Calculated properties

compound & symmetry & system & functional & remark & spin magnetic moment of Tb [Bohr magnetons] & observed \\
\hline
hcp Tb & P63/mmc & - & r²SCAN & 4f moments left out & 0.23 & ordered moment = 9.5 μB (hcp, for Tb, neutron diffraction) \\
fluorite-type TbO$_2$ & - & 4f electrons in the valence & revPBE & - & 6.21 & ordered moment = 6.25 μB (for Tb) \\